Simulation summary

r2SCAN+rVV10 predicts that the band of the bend of OH bonded to Si (2 modes per cell) at the reacting site before the step O-H* + SiMe3(NMe2) → O-SiMe3* + HNMe2 on β-Si3N4(0001) with OH and NH coverages of 6.0 and 6.0 nm⁻² (cell area 1.5 nm²) (remark: such values missed their lab check in r2SCAN+rVV10) has a lower end of the band's harmonic frequency range of 983 cm⁻¹, a highest harmonic normal-mode frequency within the band of 998 cm⁻¹, an ω_harm for an E-field along the surface normal of 995 cm⁻¹ and a harmonic vibrational frequency (E ∥ surface) of 989 cm⁻¹.
RPBE on rescaled rev-vdW-DF2 geometries gives Sc in place of one Rh atom in the top plane of the stepped Rh(211) surface (remark: the same calculation in rev-vdW-DF2 missed its lab check on pure metals) a Sc_Rh defect formation energy with chemical potentials from solid Sc and solid Rh of -2.51 eV and an energy of segregation from the corresponding site 4.5 Å deep to this site (negative if favorable) of -0.73 eV.
DFT (r2SCAN) gives Tb-doped polar orthorhombic ZrO2 (Pca2₁) with Tb on 6.25% of cation sites and charge-compensating vacancies on 1.56% of O sites (zero stress, single Zr30Tb2O63 SQS, lowest-energy unconstrained switching path found, 32 f.u. reversed) (remark: not checked against measurements) a transition-state energy for polarization switching, relative to the initial polar state of 16.8 meV per formula unit.
hybrid DFT (HSE06) predicts that interstitial hydrogen near the SiO2/Ge(001) heterointerface (depth of 1.0 Å in amorphous SiO2 from interface 2, 1 O neighbor(s) in charge state +1, 1 Ge neighbor(s) in charge state -1) (remark: one site in one model; its rebonding leaves an atom further out short of a bond; the H stays a proton, with its electrons on the stack's own atoms; its depth differs with its charge; this method missed its lab check) has a U_eff = E(q+1) + E(q−1) − 2E(q) at q = 0 of -0.51 eV.